First-principles data

Compound & Symmetry & Method & Enthalpy of mixing ΔH$_{mix}$ from the I$\bar{4}$2d end members Zn$_2$OS and Mg$_2$OS [meV/atom] \\
\hline
ordered Mg$_{1.5}$Zn$_{0.5}$OS & C2 & LDA & -0.633 \\